DFT results

Hf2GaC (space group P63/mmc) by N12 → density of states within about 0.4 eV of the Fermi level 0.318 states/eV per atom
Cu5Si (space group Cm), neutral Si-on-Cu antisite defect (site 3 of 5), supercell of 36 atoms, under copper-rich conditions by HSE06 (remark: doubtful: it includes the strain energy of another functional's geometry) → formation energy 0.4 eV
(110) TaNi2Al3 surface (space group P4/mmm), 4.0-Å-thick slab by vdW-DF3-opt2 → computed band gap 0.0 eV
ScNbB3 (space group Cmcm) by r2SCAN → lattice constant a 3.425 Å, lattice constant b 19.66 Å, lattice constant c 3.125 Å
CdZn2O3 (space group Pm), neutral missing Cd atom (site 1 of 2), 24-atom supercell by PBEsol (remark: doubtful: the moment doesn't fit the electron count, so bands are partly filled on this k-mesh) → net spin moment of the cell 1.799 μB, largest spin moment on one atom 0.345 μB
alpha-cristobalite AlPO4 by HSE06@PBE → computed band gap 7.5 eV; vs experimental value: AlPO4 (phase not stated): optical gap = 8.1 eV
LiLaSn2 (space group Cmcm) by HSE03 → computed band gap 0.0 eV
CoNi4Cu3 (space group P3m1) by AM05 → density of states within about 0.4 eV of the Fermi level 1.146 states/eV per atom, spin polarisation near the Fermi level -54.41 %, largest spin moment on one atom 1.608 μB
BaMgAuGe2 (space group F222) by LDA → density of states within about 0.4 eV of the Fermi level 0.280 states/eV per atom
Ge3AsP2 (space group C2/m), atomically thin sheet, 2L by r2SCAN+D3(BJ) → electron effective mass 0.29 electron masses
HfAuCu4 (space group F-43m), neutral missing Cu atom, 24 atoms per supercell, pure elements as reference by PBEsol → formation energy 1.1 eV
PtPdCuSn (space group I-4m2) by r2SCAN → lattice constant a 4.066 Å, lattice constant c 7.460 Å
Ca8Zn6CdIn (space group Cmmm) by N12 → density of states within about 0.4 eV of the Fermi level 0.667 states/eV per atom
NbPtGe (space group P21/m), neutral Pt vacancy (next to 4 Ge), 36-atom cell by MS0 → density of states within about 0.4 eV of the Fermi level 0.538 states/eV per atom
MgGa5O8 (space group F-43m) by MACE-MPA-0 (machine-learned potential) → shear modulus (Hill average) 66.52 GPa, Young's modulus (Hill average) 172.5 GPa, elastic constant C11 196.1 GPa, elastic constant C12 113.6 GPa, elastic constant C44 91.64 GPa, Poisson's ratio (Hill average) 0.296
AlSn4, (001) film, about 13 Å thick by PBEsol (remark: doubtful) → density of states within about 0.2 eV of the Fermi level 0.488 states/eV per atom
SnPtSe4 (space group P-3m1), neutral Sn-on-Se antisite defect (site 1 of 4), 48 atoms per supercell, pure elements as reference by LDA (remark: doubtful: it includes the strain energy of another functional's geometry) → formation energy 0.2 eV
chalcopyrite CuBSe2 (space group I-42d), Fe incorporated on the Cu sublattice, site fraction 1/8 by PBEsol+SOC → net spin moment of the cell 2.999 μB, largest spin moment on one atom 2.572 μB, largest orbital moment on one atom, in size 0.097 μB
BaPtGa3, (100) film, about 11 Å thick, with Ge for the outermost Ga by HSE06 → work function 3.7 eV
Ag3Ga2, (0001) film, about 11 Å thick, with Al for the outermost Ga by PBEsol (remark: doubtful: the cells may differ in a second way, such as a distortion that only some of them made, so their differences needn't come from the stated change) → work function 4.5 eV
Zr5Ni2Pt (space group P-4m2) by PBEsol → volume 18 Å³ per atom
PdGeS2Se (space group C2/m) by HSE06 → computed widest gap near the Fermi level 2.053 eV, computed gap between filled and empty levels 2.053 eV
Hf7TiTa4Fe4 (space group C2/m) by r2SCAN → density 13.24 g/cm³, mean distance to the nearest neighbour 2.763 Å, lattice constant a 6.260 Å, lattice constant b 14.37 Å, lattice constant c 6.261 Å, β of the conventional cell 90.27 °
(100) FrAsSe3 surface (space group P21), 14.8-Å-thick slab by r2SCAN → mean distance to the nearest neighbour 2.591 Å, distance between the film's outermost nuclei 14.09 Å, shortest distance between two atoms 2.241 Å